Simulation summary

We ran SCAN on Cs2MoI3Br3 [P3m1] (1 + 1 superlattice) and found that its net magnetic moment is 0.2 μB/atom.
We ran LDA on orthorhombic VSnO4 [Cmmm] (SL with (m, n) = (1, 1)) and found that its net magnetic moment is 0.2 μB/atom.
We ran TASK on tetragonal HfTiFe4Al2 [P4/nmm] (SL with (m, n) = (2, 2)) (remark: doubtful) and found that its net magnetic moment is 0.9 μB/atom.
When rhombohedral Cu2CrSbTe4 [R-3m] (SL with (m, n) = (1, 1)) is calculated with PBEsol, the net magnetic moment is 0.4 μB/atom.
We ran r2SCAN on tetragonal Co2Ag [I4/mmm] and found that its net magnetic moment is 1.2 μB/atom.